formula & symmetry & system & theory & remark & work function [eV] \\
\hline
NbInS2 & - & (11-20) film, about 8 Å thick, with Sb for the outermost Nb & r²SCAN & doubtful & 4.66 \\
LaAgAl4Ge2 & R-3m & (10-10) surface, 4.9 Å film & PBEsol & - & 4.42 \\